Calculated properties

r²SCAN predicts that La2Te4SO14 (P-1) has a shear modulus G of 19.1 GPa, a tensile modulus of 49.8 GPa, a Poisson's ratio ν of 0.30, a crystallographic density D_x of 5.26 g/cc, an incompressibility K of 39.6 GPa and a universal anisotropy factor A_U of 2.3.
r²SCAN predicts that CuMg4O5 (C2/m) has a shear modulus G of 112 GPa, a tensile modulus of 271 GPa, a Poisson's ratio ν of 0.22, a crystallographic density D_x of 4.26 g/cc, an incompressibility K of 154 GPa and a universal anisotropy factor A_U of 0.45.
r²SCAN predicts that Ca2ZrO4 (Pbam) has a shear modulus G of 73.8 GPa, a tensile modulus of 187 GPa, a Poisson's ratio ν of 0.27, a crystallographic density D_x of 4.22 g/cc, an incompressibility K of 132 GPa and a universal anisotropy factor A_U of 0.49.
r²SCAN gives Mg5RhAg (P4/mmm) a shear modulus G of 25.2 GPa, a tensile modulus of 66.4 GPa, a Poisson's ratio ν of 0.32, a crystallographic density D_x of 4.02 g/cc, an incompressibility K of 60.3 GPa and a universal anisotropy factor A_U of 0.62.
r²SCAN+rVV10 predicts that Ba6PdS5 (C2/m) has a shear modulus G of 24.8 GPa, a tensile modulus of 62.5 GPa, a Poisson's ratio ν of 0.26, a crystallographic density D_x of 4.61 g/cc, an incompressibility K of 43.8 GPa and a universal anisotropy factor A_U of 0.90.
r²SCAN gives Y2PtGe2 (C2/m) a shear modulus G of 55.0 GPa, a tensile modulus of 140 GPa, a Poisson's ratio ν of 0.27, a crystallographic density D_x of 8.24 g/cc, an incompressibility K of 101 GPa and a universal anisotropy factor A_U of 0.21.
r²SCAN+U gives K2Mn(SO4)2·2H2O (P-1) a shear modulus G of 16.9 GPa, a tensile modulus of 43.9 GPa, a Poisson's ratio ν of 0.30, a crystallographic density D_x of 2.66 g/cc, an incompressibility K of 35.2 GPa and a universal anisotropy factor A_U of 1.1.
r²SCAN+rVV10 predicts that BaSrZnAl (R3m) has a shear modulus G of 10.1 GPa, a tensile modulus of 25.3 GPa, a Poisson's ratio ν of 0.25, a crystallographic density D_x of 3.52 g/cc, an incompressibility K of 16.3 GPa and a universal anisotropy factor A_U of 2.1.
r²SCAN predicts that MgAuGe (F-43m) has a shear modulus G of 27.2 GPa, a tensile modulus of 73.6 GPa, a Poisson's ratio ν of 0.35, a crystallographic density D_x of 8.22 g/cc, an incompressibility K of 83.1 GPa and a universal anisotropy factor A_U of 0.41.
r²SCAN predicts that Ba3BiSb2O9 (P-3m1) has a shear modulus G of 66.6 GPa, a tensile modulus of 171 GPa, a Poisson's ratio ν of 0.28, a crystallographic density D_x of 7.14 g/cc, an incompressibility K of 130 GPa and a universal anisotropy factor A_U of 0.26.
r²SCAN predicts that Ca2CuAl3 (P63/mmc) has a shear modulus G of 48.4 GPa, a tensile modulus of 116 GPa, a Poisson's ratio ν of 0.20, a crystallographic density D_x of 3.12 g/cc, an incompressibility K of 64.1 GPa and a universal anisotropy factor A_U of 0.02.
r²SCAN predicts that ZrCuGa5 (P4/mmm) has a shear modulus G of 33.9 GPa, a tensile modulus of 91.3 GPa, a Poisson's ratio ν of 0.35, a crystallographic density D_x of 7.15 g/cc, an incompressibility K of 97.7 GPa and a universal anisotropy factor A_U of 0.44.